Calculated properties

compound; case; method; lowest zone-centre optic mode frequency (negative when imaginary) [cm⁻¹]
L12 Fe3Ga; under biaxial strain of +2% in the (001) plane, other dimensions fixed; GGA-PBEsol; 177.8